DFT results

compound & case & functional & remark & result \\
\hline
substitutional Al on the Ti site in amorphous Ti$_{42}$Si$_{8}$N$_{50}$ & site average & RPBE on r2SCAN geometries & not checked against measurements; a learned potential made the glass & substitutional defect formation energy (bulk Al and bulk Ti reservoirs) 1.11 eV \\
substitutional Ir on the Ti site in amorphous Ti$_{35}$Al$_{15}$N$_{50}$ & site average & RPBE on r2SCAN geometries & not checked against measurements; a learned potential made the glass & substitutional defect formation energy (bulk Ir and bulk Ti reservoirs) 3.28 eV \\
O in place of one Si atom 2.5 Å below the Si-terminated tetragonal MoSi2(112) surface & - & rev-vdW-DF2 & this method missed its lab check on pure metals; metastable, as a structure with a displaced host atom lies over 1 eV lower & incorporation energy of O in place of Si (vs. gaseous H$_{2}$O less H$_{2}$ for O, crystalline Si for the removed atom) 2.94 eV; seg. energy (ref. like site at depth 4.4 Å, negative favors this site) -0.46 eV \\
Nb substituting for one Al atom at a depth of 4.9 Å in Al/Sc-terminated Al$_{3}$Sc(111) & - & r2SCAN+rVV10 on rescaled rev-vdW-DF2 geometries & the same calculation in rev-vdW-DF2 missed its lab check on pure metals & substitutional formation energy E$_{form}$ (Nb supplied by solid niobium, Al removed to solid aluminum) 1.22 eV \\
substitutional O at the Rh site 4.3 Å below the Al/Rh-terminated RhAl(110) surface & O shifts off the site during geometry optimization & RPBE on rescaled rev-vdW-DF2 geometries & the same calculation in rev-vdW-DF2 missed its lab check on pure metals; run without spin, though it may be magnetic & incorporation energy of O in place of Rh (vs. gaseous H$_{2}$O less H$_{2}$ for O, crystalline Rh for the removed atom) 3.23 eV \\
substitutional Pt on the Si site 4.6 Å below the Si/Ti-terminated C54-TiSi$_{2}$(131) surface & axes chosen so that a < b < c & rev-vdW-DF2 & this method missed its lab check on pure metals & substitutional formation energy E$_{form}$ (Pt supplied by solid platinum, Si removed to solid silicon) 0.75 eV \\
Rh(100) slab with a single Mo-for-Rh substitution at 3.7 Å depth & - & RPBE on rescaled rev-vdW-DF2 geometries & the same calculation in rev-vdW-DF2 missed its lab check on pure metals & substitutional formation energy E$_{form}$ (Mo supplied by solid molybdenum, Rh removed to solid rhodium) -0.78 eV \\
Zn_Nb defect 1.2 Å beneath the Si-terminated (10$\bar{1}$2) surface of NbSi$_{2}$ & - & rev-vdW-DF2 & this method missed its lab check on pure metals & substitutional formation energy E$_{form}$ (Zn supplied by solid zinc, Nb removed to solid niobium) 1.75 eV; seg. energy (ref. like site at depth 4.1 Å, negative favors this site) -1.87 eV \\
Zn in place of one Ni atom 0.1 Å below the Ni/Si-terminated NiSi(010) surface & axes b < a < c, Zn relaxes off the site & r2SCAN+rVV10 on rescaled rev-vdW-DF2 geometries & the same calculation in rev-vdW-DF2 missed its lab check on pure metals & E$_{f}$(Zn_Ni) vs. solid Zn and FM bulk Ni 0.53 eV; seg. energy (ref. like site at depth 5.0 Å, negative favors this site) -1.60 eV \\
Pt(111) slab with a single Cl-for-Pt substitution at 4.6 Å depth & - & RPBE on rescaled rev-vdW-DF2 geometries & the same calculation in rev-vdW-DF2 missed its lab check on pure metals & Cl-for-Pt substitutional energy with μ(Cl) = E(HCl, gas) − ½E(H$_{2}$, gas) and μ(Pt) = E(solid Pt) per atom 3.82 eV \\
H substituting for one Al atom at a depth of 2.2 Å in Al/Ir-terminated IrAl(110) & H sits at the side of the vacancy, whose formation is included & rev-vdW-DF2 & this method missed its lab check on pure metals & substitution energy (H taken from gaseous ½ H2, Al returned to solid Al) 2.88 eV; seg. energy (ref. like site at depth 4.4 Å, negative favors this site) 0.08 eV \\
Ge in place of one Si atom 4.2 Å below the Si-terminated TaSi2(10-12) surface & - & rev-vdW-DF2 & this method missed its lab check on pure metals & substitutional formation energy E$_{form}$ (Ge supplied by solid germanium, Si removed to solid silicon) 0.46 eV \\
Pt substituting for one Al atom at a depth of 2.1 Å in Al/Co-terminated CoAl(110) & - & BEEF-vdW on rescaled rev-vdW-DF2 geometries & the same calculation in rev-vdW-DF2 missed its lab check on pure metals & substitutional formation energy E$_{form}$ (Pt supplied by solid platinum, Al removed to solid aluminum) 1.72 eV \\
Cl in place of one Al atom in the top plane of the Al-terminated γ-TiAl(110) surface & indices of the four-atom cell, Cl relaxes off the site & RPBE on rescaled rev-vdW-DF2 geometries & the same calculation in rev-vdW-DF2 missed its lab check on pure metals & Cl-for-Al substitutional energy with μ(Cl) = E(HCl, gas) − ½E(H$_{2}$, gas) and μ(Al) = E(solid Al) per atom -0.04 eV; seg. energy (ref. like site at depth 5.5 Å, negative favors this site) -2.90 eV \\
Ir(111) slab with a single I-for-Ir substitution at 2.2 Å depth & - & BEEF-vdW on rescaled rev-vdW-DF2 geometries & the same calculation in rev-vdW-DF2 missed its lab check on pure metals & I-for-Ir substitutional energy with μ(I) = E(HI, gas) − ½E(H$_{2}$, gas) and μ(Ir) = E(solid Ir) per atom 3.93 eV; seg. energy (ref. like site at depth 4.4 Å, negative favors this site) -0.46 eV \\
Ta substituting for one Si atom in the outermost atomic layer of Si-terminated IrSi(011) & shortest axis b, longest axis c & RPBE on rescaled rev-vdW-DF2 geometries & the same calculation in rev-vdW-DF2 missed its lab check on pure metals & substitutional formation energy E$_{form}$ (Ta supplied by solid tantalum, Si removed to solid silicon) 1.40 eV \\
substitutional Zn at the Ni site 0.2 Å below the Al/Ni-terminated NiAl(110) surface & - & BEEF-vdW on rescaled rev-vdW-DF2 geometries & the same calculation in rev-vdW-DF2 missed its lab check on pure metals & E$_{f}$(Zn_Ni) vs. solid Zn and FM bulk Ni 0.43 eV; seg. energy (ref. like site at depth 4.2 Å, negative favors this site) -1.12 eV \\
substitutional Hf at a top-layer Si site of the Si-terminated tetragonal WSi$_{2}$(112) surface & - & BEEF-vdW on rescaled rev-vdW-DF2 geometries & the same calculation in rev-vdW-DF2 missed its lab check on pure metals & substitutional formation energy E$_{form}$ (Hf supplied by solid hafnium, Si removed to solid silicon) -0.10 eV; seg. energy (ref. like site at depth 4.4 Å, negative favors this site) -1.41 eV \\
one I atom replacing one Si atom 3.0 Å under the Si-terminated (111) face of NiSi$_{2}$ & - & r2SCAN+rVV10 on rescaled rev-vdW-DF2 geometries & the same calculation in rev-vdW-DF2 missed its lab check on pure metals; a whole plane shifted sideways, so it may depend on the slab's size & I-for-Si substitutional energy with μ(I) = E(HI, gas) − ½E(H$_{2}$, gas) and μ(Si) = E(solid Si) per atom 4.54 eV; seg. energy (ref. like site at depth 4.6 Å, negative favors this site) -0.20 eV \\
W(110) slab with a single O-for-W substitution at 2.2 Å depth & O shifts off the site during geometry optimization & RPBE on rescaled rev-vdW-DF2 geometries & the same calculation in rev-vdW-DF2 missed its lab check on pure metals & incorporation energy of O in place of W (vs. gaseous H$_{2}$O less H$_{2}$ for O, crystalline W for the removed atom) 3.52 eV; seg. energy (ref. like site at depth 4.4 Å, negative favors this site) -0.08 eV \\
one Mo atom replacing one Al atom 2.8 Å under the Al-terminated (100) face of RuAl & - & RPBE on rescaled rev-vdW-DF2 geometries & the same calculation in rev-vdW-DF2 missed its lab check on pure metals & substitutional formation energy E$_{form}$ (Mo supplied by solid molybdenum, Al removed to solid aluminum) 0.83 eV; seg. energy (ref. like site at depth 5.8 Å, negative favors this site) 0.25 eV \\
Mo on Pd's site in amorphous Pd80Si20 & mean over sites & PBEsol on r2SCAN geometries & not checked against measurements; a learned potential made the glass & substitutional defect formation energy (bulk Mo and bulk Pd reservoirs) 1.23 eV \\
single F-for-Co substitution in the surface plane of CoSi$_{2}$(110) with mixed Co/Si termination & F shifts off the site during geometry optimization & BEEF-vdW on rescaled rev-vdW-DF2 geometries & the same calculation in rev-vdW-DF2 missed its lab check on pure metals & energy to replace cobalt with fluorine, using ferromagnetic solid cobalt and gas-phase HF minus ½ H$_{2}$ as reservoirs -0.05 eV; seg. energy (ref. like site at depth 3.8 Å, negative favors this site) -2.57 eV \\
Ru(10$\bar{1}$0) slab with a single W-for-Ru substitution at 3.0 Å depth & - & rev-vdW-DF2 & this method missed its lab check on pure metals & substitutional formation energy E$_{form}$ (W supplied by solid tungsten, Ru removed to solid ruthenium) -0.44 eV; seg. energy (ref. like site at depth 4.6 Å, negative favors this site) -0.18 eV \\
Ni in place of one Si atom 4.2 Å below the Si-terminated MnP-type RhSi(011) surface & axes b < a < c & BEEF-vdW on rescaled rev-vdW-DF2 geometries & the same calculation in rev-vdW-DF2 missed its lab check on pure metals & E$_{sub}$ (Ni replacing Si, vs. solid Si and FM solid Ni) 2.51 eV \\
F in place of one Co atom 0.1 Å below the Co/Si-terminated CoSi(100) surface & F relaxes off the site & RPBE on rescaled rev-vdW-DF2 geometries & the same calculation in rev-vdW-DF2 missed its lab check on pure metals; the clean slab may be magnetic; metastable, as the impurity lies lower away from the site & energy to replace cobalt with fluorine, using ferromagnetic solid cobalt and gas-phase HF minus ½ H$_{2}$ as reservoirs 0.22 eV \\
Ga_Si in δ-Ni$_{2}$Si(100) (Ni termination, depth 3.5 Å) & shortest axis b, longest axis c & r2SCAN+rVV10 on rescaled rev-vdW-DF2 geometries & the same calculation in rev-vdW-DF2 missed its lab check on pure metals; the clean slab may be magnetic & substitutional incorporation energy (Ga source: gaseous GaH$_{3}$ minus 3/2 H$_{2}$, Si sink: crystalline Si) -0.93 eV \\
P_Cu in the outermost atomic layer of Cu(110) & - & RPBE on rescaled rev-vdW-DF2 geometries & the same calculation in rev-vdW-DF2 missed its lab check on pure metals & substitutional incorporation energy (P source: gaseous PH$_{3}$ minus 3/2 H$_{2}$, Cu sink: crystalline Cu) -0.66 eV; seg. energy (ref. like site at depth 3.7 Å, negative favors this site) -1.04 eV \\
one Ag atom replacing one Al atom 5.4 Å under the Al-terminated (110) face of Al$_{3}$Ti & - & BEEF-vdW on rescaled rev-vdW-DF2 geometries & the same calculation in rev-vdW-DF2 missed its lab check on pure metals & substitutional formation energy E$_{form}$ (Ag supplied by solid silver, Al removed to solid aluminum) 1.20 eV \\
S in place of one Ta atom 2.2 Å below the Ta(110) surface & - & RPBE on rescaled rev-vdW-DF2 geometries & the same calculation in rev-vdW-DF2 missed its lab check on pure metals & incorporation energy of S in place of Ta (vs. gaseous H$_{2}$S less H$_{2}$ for S, crystalline Ta for the removed atom) 0.55 eV; seg. energy (ref. like site at depth 4.6 Å, negative favors this site) -0.13 eV \\
Mo(111) slab with a single Si-for-Mo substitution at 5.2 Å depth & - & RPBE on rescaled rev-vdW-DF2 geometries & the same calculation in rev-vdW-DF2 missed its lab check on pure metals & substitutional formation energy E$_{form}$ (Si supplied by solid silicon, Mo removed to solid molybdenum) -0.08 eV \\
substitutional Cu on the Ti site in amorphous TiN & site average & PBEsol on r2SCAN geometries & not checked against measurements; a learned potential made the glass & substitutional defect formation energy (bulk Cu and bulk Ti reservoirs) 3.36 eV \\